Simulation summary

[LAK on r²SCAN geometries] amorphous indium gallium oxide with an atomic In:Ga ratio of 1:1, O atom (bonded to 2 In and 1 Ga; 2.87 Å from the defect) at an O vacancy with one H 2.6 Å away (charge -1; as H on metal; the missing O was bonded to 2 In and 1 Ga; the metals nearest to the vacant site are Ga at 1.6 Å, In at 1.9 Å, In at 2.0 Å, Ga at 3.6 Å and In at 3.7 Å) (remark: such values missed their lab check; a learned potential made the glass; metals trap two of the electrons, and in HSE06 such forms are almost never as stable as charge +1): ¹⁷O QCC (C_Q) = 4.35 MHz